crystal & symmetry & system & theory & remark & result \\
\hline
tetragonal LaFeSi₃ & I4mm & - & PBEsol+DMFT & - & long-time d-shell moment in the paramagnet (maximum over sites) 0.192 μ_B; instantaneous d-shell moment (maximum over sites) 1.654 μ_B; quasiparticle mass renormalization 1.205 \\
trigonal Nb₂VAu₉ & P3̄m1 & - & PBEsol+DMFT & - & long-time d-shell moment in the paramagnet (maximum over sites) 3.378 μ_B; instantaneous d-shell moment (maximum over sites) 3.526 μ_B \\
cubic CuNiP & F4̄3m & - & PBEsol+DMFT & - & long-time d-shell moment in the paramagnet (maximum over sites) 0.074 μ_B; instantaneous d-shell moment (maximum over sites) 0.995 μ_B; quasiparticle mass renormalization 1.238 \\
orthorhombic TiSiTaC₃ & Imm2 & - & PBEsol+DMFT & - & long-time d-shell moment in the paramagnet (maximum over sites) 0.071 μ_B; instantaneous d-shell moment (maximum over sites) 1.498 μ_B; quasiparticle mass renormalization 1.034 \\
orthorhombic CaLaRuCu & Amm2 & - & PBEsol+DMFT & - & long-time d-shell moment in the paramagnet (maximum over sites) 0.106 μ_B; instantaneous d-shell moment (maximum over sites) 1.436 μ_B; quasiparticle mass renormalization 1.117 \\
Cu2CrBr6 & R-3 & on the lattice of Cu2MoBr6 & PBEsol+DMFT & doubtful: differences from other cells or methods may come from unequal k-meshes, smearings or other settings & long-time d-shell moment in the paramagnet (maximum over sites) 2.340 μ_B; instantaneous d-shell moment (maximum over sites) 2.651 μ_B \\
orthorhombic YTi₂Ir₂ & Fmmm & - & PBEsol+DMFT & - & long-time d-shell moment in the paramagnet (maximum over sites) 0.124 μ_B; instantaneous d-shell moment (maximum over sites) 1.584 μ_B; quasiparticle mass renormalization 1.088 \\
trigonal Hf₄V₂CN & P3̄m1 & - & PBEsol+DMFT & - & long-time d-shell moment in the paramagnet (maximum over sites) 1.562 μ_B; instantaneous d-shell moment (maximum over sites) 2.463 μ_B; quasiparticle mass renormalization 2.199 \\